First-principles data

When Ir on the Si site in 4H-SiC (P6$_3$mc) (4H polytype, charge -2, spin 3/2, on the hexagonal site of Si, about C3v symmetry, nucleus: Si with 4 C at 1.83 to 1.90 Å, 3.09 Å from the atom with the most spin, mean of 3 alike) is calculated with DD-PBE0 on HSE06 geometries, the site spin magnetisation (Voronoi-cell integration) is 0.027 electrons.
When a complex of La on the Hf site and F on the O site in HfO$_2$ (Pca2$_1$) (charge -1, spin 1/2, on the O site with 3 Hf at a mean 2.10 Å, about C1 symmetry, nucleus: La with 7 O at 2.20 to 2.77 Å and 1 F at 2.47 Å, part of the defect, 3.82 Å from the atom with the most spin) is calculated with PBEsol on HSE06 geometries (remark: this charge is never the stable one; the electron may be partly the host's own), the site spin magnetisation (Voronoi-cell integration) is 0.006 electrons.
When a complex of a Pt substitutional and a Bi substitutional in Si (charge 0, spin 1/2, about Cs symmetry, nucleus: Pt with 3 Si at 2.31 to 2.33 Å and 1 Bi at 2.65 Å, part of the defect and with the most spin) is calculated with r2SCAN on HSE06 geometries (remark: the ground state is unsure), the site spin magnetisation (Voronoi-cell integration) is 0.234 electrons.
We ran HSE on a complex of Mg on the Si site and B on the Si site in β-Si$_3$N$_4$ (charge -2, spin 1/2, about Cs symmetry, nucleus: Si with 4 N at 1.72 to 1.74 Å, 1.74 Å from the atom with the most spin) and found that its site spin magnetisation (Voronoi-cell integration) is 0.014 electrons, its spin-up minus spin-down s occupation in the atom's PAW sphere is -0.004 electrons, its PAW-sphere p spin population of the atom is -0.005 electrons and its atomic d spin population ρ$_d$ (PAW sphere) is 0.011 electrons.
We ran PBEsol on HSE06 geometries on a complex of Nb on the Zr site and Cl on the O site in m-ZrO$_2$ (charge +1, spin 1/2, on the O site with 3 Zr at a mean 2.09 Å, about C1 symmetry, nucleus: Zr with 7 O at 2.05 to 2.26 Å, 3.48 Å from the atom with the most spin) and found that its site spin magnetisation (Voronoi-cell integration) is 0.010 electrons.
We ran HSE on a complex of Zr on the Al site and O on the N site in AlN (charge +1, spin 1/2, about Cs symmetry, nucleus: Zr with 4 N at 2.04 to 2.69 Å and 1 O at 2.20 Å, part of the defect and with the most spin) and found that its site spin magnetisation (Voronoi-cell integration) is 0.647 electrons, its spin-up minus spin-down s occupation in the atom's PAW sphere is 0.044 electrons, its PAW-sphere p spin population of the atom is -0.002 electrons, its atomic d spin population ρ$_d$ (PAW sphere) is 0.456 electrons and its f-orbital spin population in the atom's PAW sphere is 0.001 electrons.
When a complex of Sn on the Ga site and Fe on the Ga site in monoclinic Ga$_2$O$_3$ (charge +1, spin 5/2, on the Ga site with 6 O at a mean 2.00 Å and the Ga site with 6 O at a mean 2.00 Å, about C1 symmetry, nucleus: Sn with 6 O at 2.01 to 2.10 Å, part of the defect, 3.19 Å from the atom with the most spin) is calculated with r2SCAN on HSE06 geometries, the site spin magnetisation (Voronoi-cell integration) is 0.001 electrons.
We ran r2SCAN on HSE06 geometries on a complex of H at an interstitial site and a Si substitutional in Ge (at the measured lattice, charge 0, spin 1/2, about C3v symmetry, nucleus: Ge with 4 Ge at 2.43 to 2.45 Å, 6.65 Å from the atom with the most spin, mean of 3 alike) (remark: this charge is never the stable one; probably depends on the cell's size) and found that its site spin magnetisation (Voronoi-cell integration) is 0.010 electrons.
We ran r2SCAN on HSE06 geometries on Au on the Hf site in ordered Hf$_{0.5}$Zr$_{0.5}$O$_2$ (Pc) (polar orthorhombic phase, Hf and Zr in alternate (001) planes, charge 0, spin 1/2, about C1 symmetry, nucleus: Hf with 7 O at 2.05 to 2.25 Å, 4.56 Å from the atom with the most spin) and found that its site spin magnetisation (Voronoi-cell integration) is 0.000 electrons.
When a complex of N on the O site and Al on the La site in A-type La$_2$O$_3$ (charge +2, spin 1/2, on the O site with 4 La at a mean 2.39 Å, about C1 symmetry, nucleus: La with 7 O at 2.32 to 2.78 Å, 3.54 Å from the atom with the most spin) is calculated with PBEsol on HSE06 geometries, the site spin magnetisation (Voronoi-cell integration) is 0.006 electrons.
We ran DD-PBE0 on HSE06 geometries on P on Si's site next to Ti on Hf's site in HfSiO4 (I41/amd) (charge -1, spin 1, about Cs symmetry, nucleus: Si with 4 O at 1.60 to 1.63 Å, 3.51 Å from the atom with the most spin) and found that its site spin magnetisation (Voronoi-cell integration) is 0.004 electrons.
We ran r2SCAN on HSE06 geometries on Cd on the Si site in zinc-blende Si$_{0.5}$Ge$_{0.5}$ (an ordered alloy, charge 0, spin 1, about C3v symmetry, nucleus: Ge with 3 Si at 2.36 to 2.38 Å and 1 Cd at 2.60 Å, with the most spin, mean of 3 alike) (remark: the ground state is unsure; probably depends on the cell's size) and found that its site spin magnetisation (Voronoi-cell integration) is 0.201 electrons.
When vanadium (V, which isn't a vacancy) on Y's site in cubic Y2O3 (Ia-3) (charge -1, spin 3/2, on the Y site with 6 O at a mean 2.28 Å, about S6 symmetry, nucleus: Y with 6 O at 2.23 to 2.33 Å, 3.45 Å from the atom with the most spin, mean of 6 alike) is calculated with DD-PBE0 on HSE06 geometries, the site spin magnetisation (Voronoi-cell integration) is 0.001 electrons.
When Tc on the In site in bixbyite In$_2$O$_3$ (Ia$\bar{3}$) (charge +3, spin 1/2, on the In site with 6 O at a mean 2.19 Å, about C2 symmetry, nucleus: Tc with 6 O at 1.78 to 2.18 Å, part of the defect and with the most spin) is calculated with HSE, the site spin magnetisation (Voronoi-cell integration) is 0.780 electrons, the spin-up minus spin-down s occupation in the atom's PAW sphere is 0.003 electrons, the PAW-sphere p spin population of the atom is 0.002 electrons, the atomic d spin population ρ$_d$ (PAW sphere) is 0.754 electrons and the f-orbital spin population in the atom's PAW sphere is 0.001 electrons.
We ran DD-PBE0 on HSE06 geometries on Bi on the Si site in Si$_2$N$_2$O (Cmc2$_1$) (charge 0, spin 1/2, about C1 symmetry, nucleus: Si with 1 O at 1.61 Å and 3 N at 1.68 to 1.75 Å, 4.83 Å from the atom with the most spin) and found that its site spin magnetisation (Voronoi-cell integration) is 0.008 electrons.
When a complex of a Sn substitutional and a Mg substitutional in cubic diamond (C) (charge -1, spin 1/2, about C1 symmetry, nucleus: Mg with 9 C at 1.82 to 2.07 Å and 1 Sn at 2.30 Å, part of the defect, 1.82 Å from the atom with the most spin) is calculated with PBEsol on HSE06 geometries, the site spin magnetisation (Voronoi-cell integration) is 0.018 electrons.
When a Ga-on-P antisite defect in GaP (charge -1, spin 1/2, about Cs symmetry, nucleus: P with 4 Ga at 2.36 to 2.37 Å, 3.9 Å from the atom with the most spin, mean of 2 alike) is calculated with r2SCAN on HSE06 geometries, the site spin magnetisation (Voronoi-cell integration) is 0.054 electrons.